r²SCAN gives an ordered alloy with B substituting for 1 of 6 Al atoms in AlN (aluminum nitride) (P6_3mc) (hexagonal wurtzite, P31m-symmetric Al5BN6 cell with no net charge, stretched along [0001], free of lateral and shear stress) a transverse strain along [2-1-10] at 1% tensile strain of -0.2 %, a transverse strain along [2-1-10] at 2.5% tensile strain of -0.4 %, a transverse strain along [2-1-10] at 5% tensile strain of -0.8 %, a transverse strain along [2-1-10] at 6.2% tensile strain of -1.0 %, a transverse strain along [2-1-10] at 7.5% tensile strain of -1.1 % and a transverse strain along [2-1-10] at 8.1% tensile strain of -1.2 %.
r²SCAN gives Si (silicon) (Fd-3m) (compressed along the [100] axis, cell otherwise free to relax) a transverse strain perpendicular to the loading direction and to [010] at 24% compressive strain of 9.2 % and a transverse strain perpendicular to the loading direction and to [010] at 26% compressive strain of 10.1 %.
r²SCAN predicts that an ordered alloy with In on 1 of 2 Ga sites in GaN (P63mc) (wurtzite structure, neutral GaInN2 cell of symmetry P3m1, In fills whole (0001) planes, in tension along [0001], other stresses relaxed) has a transverse strain along [2-1-10] at 15% tensile strain of -2.0 %, a transverse strain along [2-1-10] at 16.2% tensile strain of -1.9 % and a transverse strain along [2-1-10] at 17.5% tensile strain of -1.8 %.
r²SCAN gives Ir (iridium) (Fm-3m) ([100] tensile test at a constant confining pressure of 4 GPa, other stresses relaxed, stress and strain measured from the hydrostatically compressed state) a transverse strain along [010] at 1% tensile strain of -0.3 %, a transverse strain along [010] at 2.5% tensile strain of -0.7 %, a transverse strain along [010] at 5% tensile strain of -1.3 %, a transverse strain along [010] at 7.5% tensile strain of -1.8 % and a transverse strain along [010] at 10% tensile strain of -2.3 %.
r²SCAN predicts that Rh (metallic rhodium) (Fm-3m) (compressed along the [111] axis, cell otherwise free to relax) (remark: run without spin, though a magnetic state lies lower at the highest stress; past the first instability in r2SCAN) has a lateral strain ε_lat parallel to [1-10] at 17% axial shortening of 9.7 % and a lateral strain ε_lat parallel to [1-10] at 18% axial shortening of 11.9 %.
r²SCAN gives Al (aluminum) (Fm-3m) ([100] tensile test at a constant confining pressure of 4 GPa, other stresses relaxed, stress and strain measured from the hydrostatically compressed state) (remark: past the first instability in r2SCAN) a transverse strain along [010] at 35% tensile strain of -4.8 %, a transverse strain along [010] at 37.5% tensile strain of -4.9 % and a transverse strain along [010] at 40% tensile strain of -5.1 %.
r²SCAN gives W (tungsten) (Im-3m) (compressed along the [111] axis, cell otherwise free to relax) (remark: past the first instability in r2SCAN) a transverse strain perpendicular to the loading direction and to [1-10] at 30% compressive strain of 12.7 %.
r²SCAN gives CoSi2 (cobalt disilicide) (Fm-3m) (fluorite phase, relaxed tensile test along [111], constant confining pressure of 8 GPa, σ and ε referenced to the hydrostatically compressed crystal) (remark: the structure may change to another form before the highest stress) a transverse strain along [1-10] at 10% tensile strain of -3.1 %, a transverse strain along [1-10] at 12.5% tensile strain of -3.7 %, a transverse strain along [1-10] at 15% tensile strain of -4.2 %, a transverse strain along [1-10] at 17.5% tensile strain of -4.6 %, a transverse strain along [1-10] at 20% tensile strain of -5.0 % and a transverse strain along [1-10] at 22.5% tensile strain of -5.5 %.
r²SCAN gives Ta (tantalum metal) (Im-3m) (under uniaxial tension along [210], all other stress components relaxed) a transverse strain along [001] at 15% tensile strain of -7.8 %, a transverse strain along [001] at 17.5% tensile strain of -8.4 %, a transverse strain along [001] at 18.8% tensile strain of -8.8 % and a transverse strain along [001] at 20% tensile strain of -9.6 %.
r²SCAN gives C (carbon) (Fd-3m) (under uniaxial tension along [221], all other stress components relaxed) a transverse strain along [1-10] at 13.8% tensile strain of -0.4 %, a transverse strain along [1-10] at 14.4% tensile strain of -0.4 % and a transverse strain along [1-10] at 15% tensile strain of -0.5 %.
r²SCAN gives SiC (silicon carbide) (F-43m) (under uniaxial tension along [110], all other stress components relaxed) an ε_trans (⊥ load, ⊥ [001]) at ε_axial = +15% of 0.8 %, an ε_trans (⊥ load, ⊥ [001]) at ε_axial = +17.5% of 0.9 %, an ε_trans (⊥ load, ⊥ [001]) at ε_axial = +20% of 1.0 %, an ε_trans (⊥ load, ⊥ [001]) at ε_axial = +22.5% of 1.1 %, an ε_trans (⊥ load, ⊥ [001]) at ε_axial = +25% of 1.1 % and an ε_trans (⊥ load, ⊥ [001]) at ε_axial = +27.5% of 1.0 %.
r²SCAN predicts that RuAl (ruthenium aluminide) (Pm-3m) (under uniaxial tension along [221], all other stress components relaxed) (remark: run without spin, though a magnetic state lies lower at the highest stress; past the first instability in r2SCAN) has a transverse strain along [1-10] at 15% tensile strain of -2.7 %, a transverse strain along [1-10] at 17.5% tensile strain of -3.3 %, a transverse strain along [1-10] at 20% tensile strain of -3.9 % and a transverse strain along [1-10] at 22.5% tensile strain of -4.5 %.
r²SCAN predicts that Ti (titanium) (P6_3/mmc) (under uniaxial tension along [0001], all other stress components relaxed) (remark: in r2SCAN the structure is unstable, or nearly so, even before it's strained) has a transverse strain along [2-1-10] at 15% tensile strain of -4.0 %, a transverse strain along [2-1-10] at 17.5% tensile strain of -4.8 %, a transverse strain along [2-1-10] at 20% tensile strain of -5.5 %, a transverse strain along [2-1-10] at 22.5% tensile strain of -6.1 %, a transverse strain along [2-1-10] at 25% tensile strain of -6.5 % and a transverse strain along [2-1-10] at 27.5% tensile strain of -6.9 %.
r²SCAN predicts that NiSi (Pnma) (MnP-type structure, axes b < a < c, in compression along [100], other stresses relaxed) has a lateral strain ε_lat parallel to [010] at 0.8% axial shortening of 0.6 %, a lateral strain ε_lat parallel to [010] at 2% axial shortening of 1.5 %, a lateral strain ε_lat parallel to [010] at 4% axial shortening of 2.8 %, a lateral strain ε_lat parallel to [010] at 6% axial shortening of 3.9 %, a lateral strain ε_lat parallel to [010] at 8% axial shortening of 5.1 % and a lateral strain ε_lat parallel to [010] at 10% axial shortening of 6.2 %.
r²SCAN predicts that GaAs (F-43m) (under a constant hydrostatic pressure of 4 GPa, in tension along [100], other stresses relaxed, stress and strain counted from the hydrostatic state) has a transverse strain along [010] at 30% tensile strain of -6.6 % and a transverse strain along [010] at 32.5% tensile strain of -7.4 %.
r²SCAN gives CaF2 (calcium fluoride) (Fm-3m) (CaF2 prototype, tensile axis ∥ [110], all other σ_ij = 0) (remark: past the first instability in r2SCAN) an ε_trans (⊥ load, ⊥ [001]) at ε_axial = +27.5% of -7.8 %, an ε_trans (⊥ load, ⊥ [001]) at ε_axial = +30% of -8.2 % and an ε_trans (⊥ load, ⊥ [001]) at ε_axial = +32.5% of -8.5 %.
r²SCAN predicts that Ru (ruthenium metal) (P6_3/mmc) (compressed along the [2-1-10] axis, cell otherwise free to relax) (remark: past the first instability in r2SCAN) has a transverse strain perpendicular to the loading direction and to [0001] at 18% compressive strain of 11.4 %.
r²SCAN gives In (I4/mmm) (body-centred tetragonal structure, in tension along [110], other stresses relaxed) (remark: in r2SCAN the structure is unstable, or nearly so, even before it's strained) an ε_trans (⊥ load, ⊥ [001]) at ε_axial = +1% of -0.1 %, an ε_trans (⊥ load, ⊥ [001]) at ε_axial = +1.75% of 0.0 %, an ε_trans (⊥ load, ⊥ [001]) at ε_axial = +2.1% of 0.0 % and an ε_trans (⊥ load, ⊥ [001]) at ε_axial = +2.5% of 0.1 %.
r²SCAN predicts that SiO2 (silicon dioxide) (P3_121) (trigonal α-quartz lattice, stretched along [10-10], other strains unconstrained) has an ε_trans (⊥ load, ⊥ [-12-10]) at ε_axial = +27.5% of -13.9 %, an ε_trans (⊥ load, ⊥ [-12-10]) at ε_axial = +30% of -15.3 %, an ε_trans (⊥ load, ⊥ [-12-10]) at ε_axial = +32.5% of -16.7 %, an ε_trans (⊥ load, ⊥ [-12-10]) at ε_axial = +35% of -18.1 %, an ε_trans (⊥ load, ⊥ [-12-10]) at ε_axial = +37.5% of -19.5 % and an ε_trans (⊥ load, ⊥ [-12-10]) at ε_axial = +40% of -20.8 %.
r²SCAN predicts that TiN (titanium mononitride) (Fm-3m) (compressed along the [100] axis, cell otherwise free to relax) has a transverse strain perpendicular to the loading direction and to [010] at 0.8% compressive strain of 0.1 %, a transverse strain perpendicular to the loading direction and to [010] at 2% compressive strain of 0.4 %, a transverse strain perpendicular to the loading direction and to [010] at 4% compressive strain of 0.8 %, a transverse strain perpendicular to the loading direction and to [010] at 6% compressive strain of 1.3 %, a transverse strain perpendicular to the loading direction and to [010] at 8% compressive strain of 1.7 % and a transverse strain perpendicular to the loading direction and to [010] at 10% compressive strain of 2.3 %.
r²SCAN predicts that MoSi2 (molybdenum disilicide) (I4/mmm) (C11b-type, [111] tensile loading, transverse and shear stresses relaxed) (remark: past the first instability in r2SCAN) has a transverse strain along [1-10] at 18.8% tensile strain of -2.3 % and a transverse strain along [1-10] at 20% tensile strain of -2.2 %.
r²SCAN predicts that PtAl2 (platinum dialuminide) (Fm-3m) (CaF2 prototype, tensile axis ∥ [100], all other σ_ij = 0) (remark: past the first instability in r2SCAN) has a transverse strain along [010] at 55% tensile strain of -12.4 %, a transverse strain along [010] at 57.5% tensile strain of -12.6 %, a transverse strain along [010] at 60% tensile strain of -12.9 % and a transverse strain along [010] at 62.5% tensile strain of -13.1 %.
r²SCAN gives WSi2 (I4/mmm) (C11b structure, in tension along [110], other stresses relaxed) (remark: past the first instability in r2SCAN) an ε_trans (⊥ load, ⊥ [001]) at ε_axial = +12.5% of -1.2 %, an ε_trans (⊥ load, ⊥ [001]) at ε_axial = +15% of -1.5 %, an ε_trans (⊥ load, ⊥ [001]) at ε_axial = +17.5% of -1.6 %, an ε_trans (⊥ load, ⊥ [001]) at ε_axial = +20% of -2.0 %, an ε_trans (⊥ load, ⊥ [001]) at ε_axial = +22.5% of -2.1 % and an ε_trans (⊥ load, ⊥ [001]) at ε_axial = +25% of -2.3 %.
r²SCAN predicts that MgO (Fm-3m) (in tension along [111], other stresses relaxed) (remark: past the first instability in r2SCAN) has a transverse strain along [1-10] at 17.5% tensile strain of -0.6 %, a transverse strain along [1-10] at 20% tensile strain of -0.4 %, a transverse strain along [1-10] at 22.5% tensile strain of -0.1 %, a transverse strain along [1-10] at 25% tensile strain of 0.1 %, a transverse strain along [1-10] at 27.5% tensile strain of 0.4 % and a transverse strain along [1-10] at 30% tensile strain of 0.8 %.
r²SCAN gives Al2O3 (aluminium oxide) (R-3c) (α-Al2O3 structure type, tensile axis ∥ [10-10], other σ_ij = 0) an ε_trans (⊥ load, ⊥ [-12-10]) at ε_axial = +10.8% of -0.6 % and an ε_trans (⊥ load, ⊥ [-12-10]) at ε_axial = +12.5% of -0.2 %.
r²SCAN predicts that Mo (Im-3m) (in tension along [111], other stresses relaxed) has a transverse strain along [1-10] at 1% tensile strain of -0.3 %, a transverse strain along [1-10] at 2.5% tensile strain of -0.8 %, a transverse strain along [1-10] at 5% tensile strain of -1.6 %, a transverse strain along [1-10] at 7.5% tensile strain of -2.3 %, a transverse strain along [1-10] at 10% tensile strain of -3.0 % and a transverse strain along [1-10] at 12.5% tensile strain of -3.7 %.
r²SCAN predicts that Ge (germanium) (Fd-3m) (compressed along the [111] axis, cell otherwise free to relax) has a lateral strain ε_lat parallel to [1-10] at 12% axial shortening of 2.9 %, a lateral strain ε_lat parallel to [1-10] at 14% axial shortening of 3.7 %, a lateral strain ε_lat parallel to [1-10] at 16% axial shortening of 4.4 %, a lateral strain ε_lat parallel to [1-10] at 17.4% axial shortening of 5.0 %, a lateral strain ε_lat parallel to [1-10] at 18% axial shortening of 5.3 % and a lateral strain ε_lat parallel to [1-10] at 19% axial shortening of 5.9 %.